Si(100)-(2×1), with one NH2 and one H on each dimer, and every NH2 on the same side of the row, band of the Si-N stretch of NH2 bonded to Si (2 modes per cell) at the reacting site after the step N-H* + SiMe3(NMe2) → N-SiMe3* + HNMe2, 1.2 nm² cell by rev-vdW-DF2 (remark: the product may have lower forms) → harmonic freq. (intensity-weighted avg.) 765 1/cm
elementary step HCOOH* ⟶ COOH* + H* on a Ru(0001) surface precovered with 4-isopropyltoluene at 0.6 nm⁻², 1.59 nm² cell, cymene: p-cymene by r2SCAN+rVV10//rev-vdW-DF2 (remark: the same calculation in rev-vdW-DF2 missed its lab check on clean surfaces' barriers; any barrier to entering the layer is left out) → E_TS relative to the gas-phase reactant -0.84 eV
amorphous In-Ga oxide (In:Ga = 1:1), O atom (bonded to 2 In and 1 Ga; to 3 In and 1 Ga without the defect; 3.07 Å from the defect) at an O vacancy (charge +2; the missing O was bonded to 3 In and 1 Ga; nearest metals In at 2.0 Å, In at 2.1 Å, Ga at 2.3 Å, In at 2.5 Å and Ga at 3.3 Å) by r2SCAN (remark: not checked against measurements; a learned potential made the glass; without the cell's charged background, about 0.2 eV higher per unit of positive charge; with the core hole its sign may differ) → ΔE_B(O 1s, initial state) with respect to the pristine-film O average 0.46 eV, ΔE_B(O 1s, initial state) with respect to the same site in the defect-free cell 0.05 eV
α-Ge, V_Ge-V_Ge, net spin 1 μB at charge -1 and 2 μB at charge -2 by DD-r2SCAN (remark: the spin is unsure; a lower electronic state was found; less sure for a partly filled level; depends on the cell's size) → (-1/-2) charge transition level above the VBM 0.27 eV, (-1/-2) charge transition level below the CBM 0.43 eV
missing arsenic atom near the interface of In0.5Al0.5As coherently grown on In0.5Ga0.5As(001), 5.1 Å into the In0.5Al0.5As from interface 1, at a site bonded to 2 Al + 2 In, Fermi level at the VBM of In0.5Ga0.5As, against grey As by HISS (remark: one site in one model; the defect moves or rebonds away from this site; not converged with the cell's size; not checked against measurements) → E^f (q = -3) 7.66 eV
gaseous SiMe(OH), name: hydroxo(methyl)silicon by G0W0@ωB97X-D3(BJ)//ωB97X-D3(BJ) → ionisation energy of occupied level 7, counted from the highest, degenerate levels grouped 18.4 eV
zircon-type HfSiO4, Ti_Hf-H_i, charge 0, spin 1/2, about C1 symmetry, nucleus: Ti with 8 O at 2.03 to 2.33 Å, part of the defect and with the most spin by HSE06 (remark: not checked against measurements) → nuclear quadrupole coupling constant C_Q of ⁴⁷Ti 71.0 MHz, η_Q 0.27
Q³ α-cristobalite SiO2(101) surface (4.9 SiOH nm⁻²), band of the C-H stretch of CH3 bonded to N (one mode per cell) at the reacting site after the step O-H* + HfCp(NMe2)3 → O-Hf(NMe2)3* + CpH, 1.6 nm² cell by PBEsol (remark: not checked against measurements; the product may have lower forms; rough, from few k-points) → total in-plane IR intensity per cell (both components added) 1.8 km/mol
amorphous indium gallium oxide with an atomic In:Ga ratio of 1:5, Ga atom (bonded to 4 O at 1.84 to 1.89 Å) (the highest in coupling of 3 such), defect-free, quenched sample 3 by HSE06 on r2SCAN geometries (remark: such values missed their lab check; a learned potential made the glass) → ⁷¹Ga C_Q 13.0 MHz
cubic Ir (#225), Ti_Ir-H_i pair, 108-site supercell, 3.37 Å apart, sharing 3 host neighbours, H beside 6 Ir by RPBE on rescaled r2SCAN geometries (remark: not checked against measurements) → binding energy (positive for attraction) 0.051 eV
4H-SiC, Mg_Si-Ti_Si, on the hexagonal site of Si and the quasi-cubic site of Si, net spin 3 μB at charge +1 and 2 μB at charge 0 by r2SCAN (remark: the spin is unsure; the pair isn't bound at some charges; one charge would lose its carrier to a band; such values missed their lab check) → emission FWHM at 0 K for electron capture in charge state +1 0.31 eV
reaction Rh(MeCp)* + H* → Rh* + MeCpH* on Rh(211), MeCpH: 1-methylcyclopentadiene by harmonic transition-state theory on RPBE//rev-vdW-DF2 (remark: an adsorbate's ring lies on the surface, and has nearly left its metal; the saddle is only one stage's, and another may be higher; the barrier may be too low, as DFT didn't follow the whole path; DFT didn't follow the whole path) → base-10 logarithm of the per-site forward rate constant in s⁻¹ at 200 °C and unit coverages -6.1, base-10 logarithm of the per-site forward rate constant in s⁻¹ at 300 °C and unit coverages -2.9, base-10 logarithm of the per-site forward rate constant in s⁻¹ at 400 °C and unit coverages -0.7
amorphous oxide with a metal composition of In:Ga:Zn = 1:4:1, O atom (bonded to 3 Ga; 2.94 Å from the defect) at interstitial H (charge -1; as a hydroxyl; nearest metals Zn at 2.4 Å, Ga at 2.5 Å, In at 2.6 Å, Zn at 2.7 Å and Zn at 2.7 Å) by r2SCAN (remark: not checked against measurements; a learned potential made the glass; it may ionize in a larger cell; metals trap two of the electrons, and in HSE06 such forms are almost never as stable as charge +1; without the cell's charged background, about 0.2 eV higher per unit of positive charge; with the core hole its sign may differ) → ΔE_B(O 1s, initial state) with respect to the pristine-film O average 0.69 eV, ΔE_B(O 1s, initial state) with respect to the same site in the defect-free cell 0.82 eV
ordered Hf0.5Zr0.5O2 (#7), La_Hf-Ta_Hf, polar orthorhombic phase, Hf and Zr in alternate (001) planes, charge -1, spin 1/2, about C1 symmetry, nucleus: Zr with 7 O at 2.04 to 2.26 Å, 3.45 Å from the atom with the most spin by DD-PBE0 on HSE06 geometries (remark: not checked against measurements; the sign means little, as η is near 1) → e²qQ/h (⁹¹Zr) 18.8 MHz
wurtzite GaN (#186), Ag_i, charge +2, spin 1/2, about Cs symmetry, nucleus: Ga with 4 N at 1.88 to 2.03 Å and 1 Ag at 2.53 Å, 4.24 Å from the atom with the most spin, mean of 2 alike by DD-PBE0 on HSE06 geometries (remark: the isotropic part lacks core polarization) → isotropic hyperfine parameter a(⁶⁹Ga) -9.56 MHz, ⁶⁹Ga anisotropic hyperfine parameter b (A∥ = a + 2b) 0.65 MHz
parallel bilayer of GaSe-type AlSe on GaSe in AbbA CaaC stacking, sites lettered from the bottom, anions in capitals, strained to a common lattice by optB86b-vdW (remark: not checked against measurements; sensitive to the choice of valence shells) → ΔE_stack w.r.t. AbbA BccB -0.49 meV per unit cell, vertical distance between the nearest atomic planes of adjacent layers 3.245 Å
beta-Si3N4 (P63/m), B on Si's site next to Si on N's site, on the N site with 3 Si neighbours at a mean 1.73 Å, net spin 1 μB at charge -1 and 0 μB at charge -2, in a metastable form at charge -2 by HSE06 (remark: one charge is never the lowest (negative U); the same atoms are lower as another defect) → generalized coordinate change ΔQ, charge states -1/-2 1.01 amu^½ Å, largest single-atom relaxation between charge states -1 and -2 0.14 Å
Co solute diffusion along the fcc-Cu Σ7 (321)/[-111] symmetric tilt GB by PBEsol (remark: the same calculation in r2SCAN missed its lab check) → segregation energy from the Cu lattice interior, most stable bulk site as reference (negative = stable segregation) 0.00 eV
sphalerite-type ZnO with La occupying 12.5% of the cation sublattice and compensating vacancies occupying 6.25% of it, stress-free, one quasi-random Zn39La6O48 cell by LDA (remark: not checked against measurements) → energy referenced to the wurtzite polymorph 17.2 meV per formula unit
clean m-ZrO2(-111), surface Zr atom (bonded to 6 O, and to O of the adsorbate; 1.3 Å below the adsorbate-free surface's top heavy atom) beside intact adsorbed H2O2, coverage 0.75 per nm² by PBEsol ΔSCF on r2SCAN+rVV10 geometries (remark: its lab check passed, but had no case like this; at best metastable, as a reacted form is lower; less sure for a transition metal in a compound) → Zr 3d5/2 chemical shift referenced to the substrate's own Zr 3d5/2 line -0.02 eV
hydroxylated α-Al2O3(0001) surface with 15.3 bridging OH groups per nm², Al atom (bonded to 3 O, and to O of the surface) of intact adsorbed Al(OMe)3, coverage 0.73 per nm² by HSE06 ΔSCF on r2SCAN+rVV10 geometries (remark: its lab check passed, but had no case like this) → Al 2p3/2 chemical shift referenced to the substrate's own Al 2p3/2 line 0.87 eV
Hf2Si2O5N2 (amorphous), reaction Hf-O + HCl → Hf-Cl + H-O of one molecule with one Hf-O bond, at one 1.97 Å bond picked as typical, with the attacked Hf bonded to 4 O and 2 N, and the leaving O to 2 Hf at an angle of 132° to the bond by r2SCAN+rVV10 (remark: this method missed its lab check on reaction energies; a learned potential made the glass; other bonds change too; the search is unsure in glasses with a metal; the molecule falls apart with no barrier; the attacked bond doesn't fully break) → ΔG_rxn (25 °C, each gas at 1 bar) 0.93 eV, ΔG_rxn (400 °C, each gas at 1 bar) 1.55 eV, ΔG_rxn (900 °C, each gas at 1 bar) 2.35 eV
Co at the coincidence boundary between Mo (110) and TiN (001), most stable interstitial site, one solute atom per 0.84 nm², matched at 12:10 surface cells, rotated by 26.2°, TiN strained by -1.9% and -4.1% by r2SCAN (remark: not checked against measurements; an idealized interface, with no sites tried inside the TiN) → segregation energy ΔE_seg from a bulk Mo substitutional site (negative if bound) -1.24 eV
beta-Ga2O3 (#12), Be_Ga-Mg_Ga, in its lowest form at each charge by HSE06 (remark: the supercell may bias an open shell's anisotropy; not checked against measurements) → P_min (q = -1, E_F at VBM), lowest principal value of the elastic dipole tensor P_ij (P > 0 for expansion) -7.6 eV, intermediate principal double-force moment of the defect (elastic dipole, positive = expansive), charge -1, Fermi level at the top of the valence band -3.6 eV, highest principal component of the elastic dipole tensor, P_max (charge state -1, Fermi level at the valence band maximum, positive for expansion of the host) -0.7 eV
amorphous HfO2/amorphous InGa3Zn2O8 heterostructure, model's 11 O atoms bonded to four Hf in the amorphous HfO2 in a stack by PBEsol on HSE06 geometries (remark: atoms' shifts narrowly missed their lab check; one small model of the interface) → site-averaged O 1s XPS binding energy shift from the mean peak position inside the amorphous HfO2 (initial-state approximation) 0.22 eV, lower end of the range of initial-state O 1s binding energy shifts from the average line inside the amorphous HfO2 -0.18 eV, maximum initial-state O 1s core-level shift relative to the mean line inside the amorphous HfO2 0.70 eV
low-density a-InGaZnO4 model with ρ = 5.24 g·cm⁻³, O atom (neighbours Ga at 1.81 Å (which has 4 O), Zn at 1.90 Å (4 O), Zn at 1.95 Å (4 O)), defect-free, quenched sample 6, 1 eV broadening, energy scale calibrated to ZnO's measured peak by r2SCAN with a full core hole (remark: such values missed their lab check; a learned potential made the glass) → oxygen K-edge photoabsorption onset (defined by σ reaching 0.25 Mb) 532.16 eV, intensity-weighted mean energy of the O K-edge absorption (528–548 eV) 538.73 eV, X-ray absorption peak energy E_p (O K edge, 1st of 3 peaks) 534.6 eV, hν at the 2nd of 3 O K-edge absorption maxima 539.9 eV, O K-edge XANES peak position (peak 3 of 3) 542.4 eV
hexagonal TiB2 (#191), In diffusing interstitially by r2SCAN → Bader charge on In in the most stable configuration -0.39 e, magnetic moment of In in the lowest-energy state 0 Bohr magnetons, ground-state relaxation volume 28.1 Å³, minimum In-B distance in the ground state 2.05 Å, minimum In-Ti distance in the ground state 2.52 Å
aqueous reaction in which H2O2 combined with HCl oxidizes the silicon–silicon bond of SiH(SiH3)F-SiH3 (a molecular model of silicon), 3 further explicit waters, etchant at 1 mol/L, its parts already together, multistep oxidation by r2SCAN-D4/SMD//B3LYP-D4 (remark: this method missed its lab check; in ωB97M-V/SMD it lies below a neighboring minimum, so is no barrier from that side) → relative Gibbs energy of TS1 (Si-O bond forming and H transfer, 25 °C, separated reactants taken as zero) 52.5 kJ/mol
amorphous In-Zn oxide (In:Zn = 1:2), O atom (bonded to 2 In and 2 Zn; 3.01 Å from the defect) at an O vacancy (charge 0; the missing O was bonded to 1 In and 3 Zn; nearest metals Zn at 1.7 Å, Zn at 1.8 Å, In at 2.2 Å, Zn at 2.7 Å and In at 3.0 Å) by r2SCAN (remark: not checked against measurements; a learned potential made the glass; it may ionize in a larger cell; includes a lasting rearrangement of the glass; with the core hole its sign may differ) → ΔE_B(O 1s, initial state) with respect to the pristine-film O average 0.08 eV, ΔE_B(O 1s, initial state) with respect to the same site in the defect-free cell -0.33 eV
H out-diffusion at the N-terminated ε-TaN(10-11) surface, 1.2 H atoms/nm², from its most stable site up to 2.15 Å deep to that on the surface by RPBE on rescaled rev-vdW-DF2 geometries (remark: not checked against measurements) → effective barrier for the overall process, ZPE not included 0.02 eV
zinc-blende GaAs (F-43m), interstitial N, charge 0, C2v symmetry, local vibrational mode: the 2nd highest of 3 by PBEsol at r2SCAN's lattice → ω_harm (64-site cell, 1 k-point) 650 1/cm
α-In2Se3-type monolayer of AlInS3 (S-Al-S-In-S from the bottom), the polar form is the one with its fourfold metal below, in a form with sixfold metals and the middle anion centred (AbCaB), on the polar form's lattice by r2SCAN (remark: not checked against measurements) → energy relative to the polar phase 410.83 meV per 5-atom cell